First-principles data

With r²SCAN, we obtain for Zn2SiO4 (I-42d) a density of 4.67 g/cm^3, a decomposition energy (negative if stable) of 16 meV per atom and a cohesive energy E_c of 4.96 eV/atom. As measured, Zn2SiO4 (willemite, R-3) has a density of 4 g/cm³ (specific gravity).

Calculations on Cr5 O9 (C2/c) with r2SCAN+U yield a shear modulus of 117 GPa and a modulus of elasticity of 298 GPa.

Calculations on elemental bismuth (Cmce) with r2SCAN+rVV10 yield a density of 9.78 g/cm^3, a decomposition energy (negative if stable) of 43 meV per atom, a cohesive energy E_c of 2.48 eV/atom and a total DOS at the Fermi energy of 0.16 per eV per atom. Experiment gives Bi (R-3m) a density of 9.78 g/cm³ and a cohesive energy of 209.6 kJ/mol (sublimation enthalpy at 298 K).

With r2SCAN+rVV10, we obtain for Co1 Mg2 Se3 (P4/nmm) a net magnetization of 0.00 Bohr magnetons per atom.

Calculations on Bi1 C2 Cu1 O6 (P2_1) with r2SCAN+rVV10 yield an enthalpy of formation of -1.27 eV/atom.

With r2SCAN+rVV10, we obtain for Cu1 Hg1 O2 (P2_1/c) a density of 9.68 g/cm^3 and a cohesive energy E_c of 3.23 eV/atom.

With r2SCAN+U, we obtain for cupric chromate (C2/c) a net magnetization of 0.00 Bohr magnetons per atom.

With r²SCAN, we obtain for In1 Sb4 Sc1 Sr3 (Pmn2_1) a decomposition energy (negative if stable) of 46 meV per atom.

With r²SCAN, we obtain for Li3CoFeS4 (P1) a net magnetization of 0.22 Bohr magnetons per atom.

With HSE06, we obtain for dibismuth triselenide (Fddd) a theoretical lowest direct bandgap of 1.07 eV. When Bi2Se3 (rhombohedral, R-3m) is measured, the band gap is 0.3 eV (single crystal).

With r²SCAN, we obtain for AlMo3N5 (P2/c) an enthalpy of formation of -0.78 eV/atom.

With r2SCAN+rVV10, we obtain for Bi1 Mo1 O5 Sm1 (P4/m) a density of 7.88 g/cm^3 and a decomposition energy (negative if stable) of 186 meV per atom.

With r²SCAN, we obtain for C1 Hf2 Ta1 (C2) a net magnetization of 0.00 Bohr magnetons per atom.

Calculations on Fe2 Ga1 Ru3 (P-3m1) with r²SCAN yield a bulk modulus B_0 of 232 GPa.

Calculations on Ga1 In1 O2 (P2_1/m) with r²SCAN yield a V/N of 14.0 A^3/atom.

Calculations on YHfGe2N5 (Cmme) with r²SCAN yield a density of 7.02 g/cm^3, a decomposition energy (negative if stable) of 241 meV per atom and a cohesive energy E_c of 5.46 eV/atom.